First-principles data

Task: estimate the r2SCAN0 result for LaYO₄ in No. 8.
Answer: calculated lowest direct bandgap 6.827 eV

Q: What does HLE16 give for PS in No. 15 (P = 2 GPa)?
A: The calculated lowest direct bandgap is 2.364 eV.

Task: estimate the HSE06 hybrid DFT result for LiSr₂LaSe₄ in No. 10.
Answer: calculated lowest direct bandgap 2.250 eV, hole effective mass (harmonic mean over directions) 0.730 m_e, shear modulus (VRH average) 26.10 GPa, E_Hill 65.33 GPa, Poisson's ratio from the Hill-averaged bulk and shear moduli 0.252 and longitudinal wave speed cL in a polycrystal 4.129 km s⁻¹

Q: What does B1WC give for InAl₂P₂Bi in No. 8?
A: The calculated lowest direct bandgap is 1.223 eV.

Q: What does mBJ give for Na₃AsSe₄ in No. 217?
A: The calculated lowest direct bandgap is 1.569 eV.

Task: estimate the HSE06 hybrid DFT result for ordered Mg₀.₂₅Cd₀.₇₅Te in No. 156 (+2% [11̄00] uniaxial strain, lateral dimensions fixed).
Answer: calculated lowest direct bandgap 1.732 eV, strain energy 2.521 meV atom⁻¹ and σ_uniaxial (tensile > 0) 1.146 GPa

Q: What does HSE06 hybrid DFT give for Li₅HF₄ in No. 166 (biaxially strained by +1% in the (0001) plane)?
A: The calculated lowest direct bandgap is 7.039 eV.

Task: estimate the r2SCANh result for TeP₂O₆F₂ in No. 147 (biaxially strained by +0.5% in the (0001) plane).
Answer: calculated lowest direct bandgap 4.986 eV

Q: What does DD-r2SCANH give for ordered Mg₀.₅Zn₀.₅SiSb₁.₅P₀.₅ in No. 1 (+1.6% [001] uniaxial strain, lateral dimensions fixed)?
A: The calculated lowest direct bandgap is 1.374 eV.

Q: What does r2SCAN meta-GGA give for In₇P₆As in No. 160?
A: The calculated lowest direct bandgap is 0.746 eV.

Task: estimate the r2SCAN+rVV10 result for TiS3 in Cmcm.
Answer: calculated lowest direct bandgap 0.402 eV
Experimentally, TiS3 (P21/m) has a band gap of 1.3 eV.

Task: estimate the DFT (PBEsol) result for BeHgCdTe3 in Imm2.
Answer: calculated lowest direct bandgap 0.607 eV